Computed values

Calculations on hexagonal MoReTe4 [P-6m2] (P = 3 GPa) with vdW-DF-C09 yield a DOS within ~0.2 eV of EF of 0.582 states/eV per atom.
Calculations on ZrS [P4/nmm] (-2.25% biaxial strain in the (001) plane, other dimensions held) with rev-vdW-DF2 yield a DOS within ~0.2 eV of EF of 0.652 states/eV per atom, a strain-induced change in total energy of 21.25 meV per atom and an average in-plane stress (tensile positive) of -8.630 GPa.
With PBE, we obtain for B2 ScRu [Pm-3m] (-3% [110] uniaxial strain) a DOS within ~0.2 eV of EF of 0.923 states/eV per atom, a ⟨vF⟩ of 5.086 10⁵ m/s, a strain-induced change in total energy of 6.462 meV per atom and a uniaxial tensile stress (negative in compression) of -4.199 GPa.
With PBE, we obtain for monoclinic TiNb3 [P2/m] a DOS within ~0.2 eV of EF of 1.528 states/eV per atom.
With PBEsol, we obtain for monoclinic W7Mo [C2/m] (ε_biax = -1.2% in the (001) plane) a DOS within ~0.2 eV of EF of 0.493 states/eV per atom, a strain-induced change in total energy of 8.001 meV per atom and an average in-plane stress (tensile positive) of -6.918 GPa.
With LDA, we obtain for hexagonal Zr2TiC [P63/mmc] a DOS within ~0.2 eV of EF of 0.635 states/eV per atom.
With optB88-vdW, we obtain for rhombohedral TiReS2Se2 [R3m] a DOS within ~0.2 eV of EF of 0.681 states/eV per atom.
With PW91, we obtain for C15 TaV2 [Fd-3m] a DOS within ~0.2 eV of EF of 1.353 states/eV per atom.
Calculations on rhombohedral CdCuO2 [R3m] (+0.5% [0001] uniaxial strain) with LDA yield a DOS within ~0.2 eV of EF of 0.817 states/eV per atom, a ⟨vF⟩ of 1.902 10⁵ m/s and a max. atomic spin moment ms of 0.000 μB.
With LDA, we obtain for orthorhombic AlBNAs [Pmm2] a DOS within ~0.2 eV of EF of 0.198 states/eV per atom and a ⟨vF⟩ of 8.423 10⁵ m/s.
Calculations on monoclinic Fe3Ni5 [Pm] with PBE yield a DOS within ~0.2 eV of EF of 0.909 states/eV per atom, a spin polarization P close to the Fermi level of -62.42 % and a max. atomic spin moment ms of 2.766 μB.
Calculations on AlRhCo2 [Pmmm] with PBEsol yield a DOS within ~0.2 eV of EF of 1.429 states/eV per atom, a spin polarization P close to the Fermi level of -25.65 % and a max. atomic spin moment ms of 1.016 μB.
With PBEsol, we obtain for PdNiGe2 [P21/m] (-2.25% uniaxial strain along [010]) a DOS within ~0.2 eV of EF of 0.355 states/eV per atom and a uniaxial tensile stress (negative in compression) of -1.506 GPa.
Calculations on orthorhombic FeCoAs2 [Pmn21] ((001) in-plane biaxial strain of +2.4%, no out-of-plane cell relaxation) with PBEsol (remark: doubtful) yield a DOS within ~0.2 eV of EF of 0.411 states/eV per atom and a strain-induced change in total energy of 19.51 meV per atom.
Calculations on tetragonal TiNbCN [P4/mmm] with rSCAN yield a DOS within ~0.2 eV of EF of 0.367 states/eV per atom and a ⟨vF⟩ of 7.490 10⁵ m/s.
Calculations on rock-salt ZrN [Fm-3m] with LDA yield a DOS within ~0.2 eV of EF of 0.318 states/eV per atom and a ⟨vF⟩ of 10.57 10⁵ m/s.
With r²SCAN, we obtain for hexagonal TiMoSe4 [P-6m2] a DOS within ~0.2 eV of EF of 0.176 states/eV per atom.
Calculations on tetragonal RuPt [P4/mmm] ((001) in-plane biaxial strain of +1.6%, no out-of-plane cell relaxation) with r²SCAN yield a DOS within ~0.2 eV of EF of 1.408 states/eV per atom, a ⟨vF⟩ of 4.635 10⁵ m/s, a strain-induced change in total energy of 14.90 meV per atom and an average in-plane stress (tensile positive) of 9.935 GPa.
With PBE, we obtain for Hf3ZrN4 [Cmmm] (at 3 GPa) a DOS within ~0.2 eV of EF of 0.322 states/eV per atom.
With LDA, we obtain for WVN2 [P3m1] a DOS within ~0.2 eV of EF of 0.794 states/eV per atom.
Calculations on trigonal AuAlAsCl [P3m1] with rev-vdW-DF2 yield a DOS within ~0.2 eV of EF of 0.412 states/eV per atom.
Calculations on Pd (ε_biax = -2% in the (110) plane) with PBEsol yield a DOS within ~0.2 eV of EF of 2.027 states/eV per atom, a ⟨vF⟩ of 3.120 10⁵ m/s, a strain-induced change in total energy of 8.862 meV per atom and an average in-plane stress (tensile positive) of -5.071 GPa.
Calculations on hexagonal TiN [P63/mmc] with r²SCAN yield a DOS within ~0.2 eV of EF of 0.353 states/eV per atom.
Calculations on cubic NbP [Fm-3m] with r²SCAN yield a DOS within ~0.2 eV of EF of 0.685 states/eV per atom and a ⟨vF⟩ of 7.331 10⁵ m/s.